Simulation summary

| Formula | Space group | Case | Theory | Substitution energy [eV] |
|---|---|---|---|---|
| FePdSi$_{4}$ | R$\bar{3}$m | Ni at the Pd position (Ni$_{Pd}$), 1 out of 4 | GGA-PBEsol | -0.3 |